Computed values

crystal & symmetry & system & theory & result \\
\hline
Sr4MgZn3Ge4 & C2/m & - & HSE06 hybrid DFT & electronic density of states near the Fermi level (within about 0.4 eV) 0.149 states/eV per atom \\
RuCo$_3$GeSi$_3$ & R3 & -1% (0001) biaxial strain & GGA-PBEsol & strain along the (0001) plane normal 0.833 % \\